formula & space group & case & functional & remark & result \\
\hline
Mo/N-terminated β-Mo2N(001) with adsorbed PH & - & - & rev-vdW-DF2 & the program warned about an electronic state & net Bader charge on the adsorbate -0.65 e; work function change on adsorption (one adsorbate per 1.08 nm²) 0.12 eV; highest harmonic wavenumber of the adsorbate 2233 cm-1 \\
Au2InGa2 & P6_3/mmc & - & LAK & not checked against measurements & Fermi surface area summed over both spins 24.4 Å⁻²; mean Fermi velocity 11.1 ×10⁵ m/s; density of states at the Fermi level 0.304 states/(eV atom) \\
N-doped Janus 2H-WSSe monolayer, N on the S sublattice, free-standing & - & - & rev-vdW-DF2 & not checked against measurements & formation energy when neutral (from N2 gas and α-S) 1.67 eV \\
hexagonal La2O3 & P-3m1 & Mn on La's site, net spin 3 μB at charge +1 and 4 μB at charge 0, in a metastable form at charge 0 & HISS + one-dimensional multiphonon theory with HSE06 coupling & one charge is never the lowest (negative U); the host also self-traps holes; from an extrapolated curve; such values missed their lab check badly, and real capture can be far faster & direct multiphonon capture cross-section at 300 K (hole capture at charge 0) 1.1e-15 cm² \\
HfN & Fm-3m & F at a vacancy trap on the N sublattice, F neighboring 6 Hf, incl. N vacancy formation, μ_F from HF with H2 as product, μ_N from pure N & r2SCAN+rVV10 on rescaled r2SCAN geometries & not checked against measurements & solution energy (without zero-point energy) 4.17 eV; solution energy (with zero-point energy from r2SCAN) 4.09 eV \\
amorphous GaZnO_x (Ga/Zn = 5/1) & - & Ga atom (neighbours O at 1.86, 1.87, 1.91 and 1.91 Å; nearest metal Ga at 2.84 Å; 1.83 Å from the defect) at an O vacancy (charge +1; the missing O was bonded to 3 Ga; nearest metals Ga at 1.7 Å, Ga at 1.8 Å, Ga at 2.3 Å, Ga at 3.4 Å and Ga at 3.4 Å) & DFT (r2SCAN) & not checked against measurements; a learned potential made the glass; this method's Ga and In couplings were 30 to 70% too small in two measured radicals; the isotropic part lacks core polarization; this form is never the stable one in HSE06 & isotropic ⁶⁹Ga hyperfine coupling 336 MHz; principal ⁶⁹Ga hyperfine value (smallest in size) 306 MHz; principal ⁶⁹Ga hyperfine value (middle in size) 310 MHz; principal ⁶⁹Ga hyperfine value (largest in size) 391 MHz \\
the gas-phase dissociative electron attachment e⁻ + nPrSH → CH3CH2CH2S⁻ + H & - & parent molecule: 1-propanethiol & B2GP-PLYP-D3(BJ)//ωB97X-D3(BJ) & not checked against measurements & thermochemical threshold energy at 0 K 1.72 eV \\
the gas-phase dissociation iPr-amd → CH3CHNC(CH3)NCH(CH3)2 + CH3 & - & parent molecule: the neutral radical of the N,N'-diisopropylacetamidinato ligand & r2SCAN-D4//ωB97X-D3(BJ) & not checked against measurements & bond dissociation energy at 0 K 1.07 eV \\
one W atom on a free-standing 1H-WS2 monolayer with a top-bottom S vacancy pair at the closest possible separation & - & at its final position after adsorption & r2SCAN+rVV10 & - & Bader charge of W 0.34 e; Hirshfeld moment of W 0.00 μB; net spin moment 0 μB; shortest W-W distance 2.42 Å; shortest W-S distance 2.58 Å \\
LaRu2P2 & I4/mmm & structure optimized with r2SCAN & PBEsol + Boltzmann transport with a constant relaxation time & the same calculation in r2SCAN missed its lab check on Hall coefficients for a constant mean free path & ordinary weak-field Hall coefficient at 295 K (negative if electron-like) (field along a) 1.77 ×10⁻¹⁰ m³/C; ordinary weak-field Hall coefficient at 295 K (negative if electron-like) (field along c) -4.40 ×10⁻¹⁰ m³/C; ordinary weak-field Hall coefficient at 295 K (negative if electron-like) (averaged over directions) -0.284 ×10⁻¹⁰ m³/C \\
an isolated pair of neutral P and Ar atoms & - & lowest electronic state found, relative to the separate atoms & scalar-relativistic ωB97M-V & not checked against measurements & interaction energy (1 Å apart) 82.80 eV; interaction energy (1.1 Å apart) 54.04 eV; interaction energy (1.2 Å apart) 35.16 eV; interaction energy (1.3 Å apart) 23.02 eV; interaction energy (1.4 Å apart) 15.27 eV; interaction energy (1.5 Å apart) 10.32 eV \\
the gas-phase dissociative electron attachment e⁻ + BMeF2 → BMeF + F⁻ & - & - & r2SCAN-D4//ωB97X-D3(BJ) & not checked against measurements & thermochemical threshold energy at 0 K 3.94 eV \\
loss of one H atom from adsorbed CH3C(O)CHC(CH2)O to the Rh(111) surface, leaving CH2C(O)CHC(CH2)O* and H* & - & - & rev-vdW-DF2 & not checked against measurements & reaction energy (each species adsorbed separately) -0.40 eV \\
one Sb-for-Si substitution 4.4 Å deep in tetragonal WSi2(112) with Si termination & - & - & rev-vdW-DF2 & this method missed its lab check on pure metals & substitution energy (Sb taken from gaseous SbH3 minus 3/2 H2, Si returned to solid Si) 0.53 eV \\
cleavage of the Si–O bond by aqueous F⁻ in the Si(OH)3-OSi(OH)3 cluster model of SiO2 & - & 1 further explicit water, etchant at 1 mol/L, associative path & ωB97M-V/SMD//B3LYP-D4 & this method missed its lab check; with so few waters the separated reactants lie too high, so the etchant seems too reactive & electronic energy of the reactant complex relative to the separated reactants -98.9 kJ/mol; electronic energy of the first transition state relative to the separated reactants (Si-F forms) -73.7 kJ/mol; electronic energy of the intermediate relative to the separated reactants (adduct) -93.6 kJ/mol; electronic energy of the second transition state relative to the separated reactants (Si-O breaks) -46.4 kJ/mol; electronic energy of the product complex relative to the separated reactants -68.1 kJ/mol \\
pseudomorphic Ir on Au(111) & - & - & r2SCAN+rVV10 & - & biaxial misfit strain (positive if stretched) (against its own fcc (111)) 7.0 % \\